Calculated properties

compound & space group & case & method & remark & result \\
\hline
Au & No. 225 & P$_{\mathrm{Au}}$ center & RPBE & the same calculation in PBEsol missed its lab check & relaxation volume 1.0 Å³; slope of the formation energy with tensile biaxial strain in the (111) plane -4 meV/%; slope of the formation energy with tensile strain under uniaxial stress along [100] (minimum over orientations) -3 meV/%; slope of the formation energy with tensile strain under uniaxial stress along [100] (maximum over orientations) 1 meV/% \\
wurtzite AlN & P63mc & Pt on Al's site, net spin 2 μB at charge -1 and 1 μB at charge -2 & HISS & such values missed their lab check & relaxation energy (charge -1, from the geometry of charge -2) 0.88 eV; Huang Rhys factor (charge -1, from the geometry of charge -2) 48; effective phonon energy (charge -1, along the -1/-2 configuration coordinate) 15 meV; relaxation energy (charge -2, from the geometry of charge -1) 0.78 eV; Huang Rhys factor (charge -2, from the geometry of charge -1) 38; effective phonon energy (charge -2, along the -1/-2 configuration coordinate) 16 meV \\
amorphous In-Ga-Zn oxide (In:Ga:Zn = 2:1:3) & - & Zn atom (bonded to 5 O; 3.38 Å from the defect) at an O vacancy holding one H (charge +1; as H on metal; the missing O was bonded to 1 In and 2 Zn; nearest metals Zn at 1.8 Å, In at 2.0 Å, Zn at 2.6 Å, Zn at 3.4 Å and Zn at 3.4 Å) & r2SCAN & not checked against measurements; a learned potential made the glass; without the cell's charged background, about 0.2 eV higher per unit of positive charge; with the core hole its sign may differ & initial-state Zn 1s binding-energy shift (relative to its element's mean in the defect-free film) -0.22 eV; initial-state Zn 1s binding-energy shift (relative to the same atom without the defect) 0.04 eV \\
bixbyite In2O3 & Ia-3 & Ru on In's site, charge +1, spin 1, on the In site with 6 O at a mean 2.18 Å, about Ci symmetry, nucleus: In with 6 O at 2.12 to 2.29 Å, 3.34 Å from the atom with the most spin, mean of 2 alike & HSE06 & the sign means little, as η is near 1 & quadrupole coupling eQVzz/h of ¹¹⁵In -134 MHz; field-gradient asymmetry η 0.90 \\
reactant complex of the gas-phase reaction Ti(N(CH3)2)4 + cyclo[NHSiH2NHSiH2] → Ti(NHSiH2NHSiH2N(CH3)2)(N(CH3)2)3 & - & singlet; second reactant: a molecular model of a silazane ring of two Si; surface modeled: silicon nitride & PW6B95-D3(BJ)//ωB97X-D3(BJ) & not checked against measurements; a structure keeps a stray imaginary mode & enthalpy at 298 K relative to the separated reactants -46.4 kJ/mol \\
rock-salt ZnO with 4 Be for Zn in 16 formula units & - & one quasi-random cell, stress-free, space group P1, pseudocubic axes a ≤ b ≤ c & r²SCAN+rVV10 & not checked against measurements; the rock-salt cell is probably only metastable; the rock-salt cell is far from its ideal form; functionals give different forms of the rock-salt cell; includes local shifts around the defects & mean polar displacement of Zn along a 0.040 Å; mean polar displacement of Zn along b 0.075 Å; mean polar displacement of Zn along c 0.192 Å; ionic polarization from formal charges 22.6 μC/cm² \\
alpha-Al$_2$O$_3$ & - & Ta$_{\mathrm{i}}$ center, in its lowest form at each charge & HSE06 & not checked against measurements & relaxation volume (charge +3, Fermi level at the valence band top) 26.0 Å³; relaxation volume (charge +3, Fermi level at the conduction band bottom) 50.6 Å³; slope of the formation energy with tensile biaxial strain in the (001) plane (charge +3, Fermi level at the valence band top) -302 meV/%; slope of the formation energy with tensile strain under uniaxial stress along [100] (charge +3, Fermi level at the valence band top) -106 meV/% \\
H-terminated Ge(001)-(2×1) except at the reaction site & - & reaction Ge2H6(g) → GeH3* + GeH3* (dissociative adsorption; GeH3 goes to the Ge atom and GeH3 to the Ga atom) at the two atoms of one dimer (bare Ge and bare Ga), 2.56 nm² cell & RPBE//r²SCAN+rVV10 & r2SCAN+rVV10 missed its lab check on barriers & activation barrier (from the adsorbed state) 0.68 eV; transition-state energy (relative to the separated reactants) 0.91 eV; reverse barrier 1.61 eV; overall barrier (largest rise from any state to a later one) 0.91 eV \\
reaction SiH3CH3* → CH3* + SiH3* on Si-terminated CoSi2(111) precovered with 2.7 Me-amd per nm² & - & 1.49 nm² cell, Me-amd: N,N'-dimethylacetamidinate & harmonic transition-state theory on r²SCAN+rVV10//rev-vdW-DF2 & the same calculation in rev-vdW-DF2 missed its lab check on clean surfaces' barriers; the layer rearranges into a lower form than its reference; the layer has a lower arrangement that the search missed; counts from the reactant's rearranged layer; the top may be too high, as its layer is in a higher form than the reactant's; the barrier may be too low, as DFT didn't follow the whole path & log10 of the forward rate constant in s⁻¹ (200 °C) -9.0; log10 of the forward rate constant in s⁻¹ (300 °C) -5.1; log10 of the forward rate constant in s⁻¹ (400 °C) -2.4 \\
dissociation of adsorbed Ta(CH$_3$OH)(CH$_3$O)$_3$(NH$_2$) to adsorbed Ta(CH$_3$O)$_3$(NH$_2$) and CH$_3$OH on N-terminated ε-TaN(10$\bar{1}$1) & - & - & rev-vdW-DF2 & this method puts whole depositions too far uphill & reaction energy (each species adsorbed separately) -0.86 eV \\
gaseous ScO(OH) & - & name: hydroxooxoscandium & binary-encounter-Bethe (BEB) theory on G0W0 levels//ωB97X-D3(BJ) & not checked against measurements & peak total electron-impact ionization cross section 8.53 Å²; electron energy at the peak of the ionization cross section 83 eV \\
rhombohedral LaAlO3 & R-3c & Co on Al's site & r2SCAN & - & Bader charge of the Co atom (defect charge +2) 1.76 e; Bader charge of the Co atom (defect charge +1) 1.68 e; Bader charge of the Co atom (defect charge 0) 1.49 e; Bader charge of the Co atom (defect charge -1) 1.36 e; Bader charge of the Co atom (defect charge -2) 0.93 e \\
amorphous In-Zn oxide (In:Zn = 1:2) & - & O atom (bonded to 2 In and 2 Zn at 1.92 to 2.26 Å), defect-free, quenched sample 6 & r²SCAN with semicore states & such values missed their lab check; a learned potential made the glass & quadrupole coupling C_Q of ¹⁷O 2.29 MHz \\
amorphous form of Ga$_2$O$_3$ & - & O atom (bonded to 3 Ga; 2.83 Å from the defect) at an O vacancy holding one H (charge -1; as H on metal; the missing O was bonded to 3 Ga; nearest metals Ga at 1.4 Å, Ga at 1.7 Å, Ga at 2.1 Å, Ga at 3.1 Å and Ga at 3.5 Å) & HSE06 on r²SCAN geometries & such values missed their lab check; a learned potential made the glass; metals trap two of the electrons & quadrupole coupling C_Q of ¹⁷O 5.20 MHz \\
amorphous InGaZnO_x (In/Ga/Zn molar ratio 3/1/1) & - & In atom (bonded to 5 O; 2.29 Å from the defect) at an O vacancy holding one H (charge +1; as H on metal; the missing O was bonded to 4 In; nearest metals In at 2.1 Å, In at 2.3 Å, In at 2.3 Å, In at 2.5 Å and In at 3.1 Å) & r2SCAN & not checked against measurements; a learned potential made the glass; without the cell's charged background, about 0.2 eV higher per unit of positive charge; with the core hole its sign may differ & initial-state In 1s binding-energy shift (relative to its element's mean in the defect-free film) -0.25 eV; initial-state In 1s binding-energy shift (relative to the same atom without the defect) 0.19 eV \\
Ir(111) surface step HCOOH(a) → CHOH(a) + O(a) (1.9 MeCp/nm² preadsorbed) & - & 1.61 nm² cell & RPBE//rev-vdW-DF2 & the clean surface's cell may differ in width & energy of the transition state less that on the clean surface, both relative to the gas 0.12 eV \\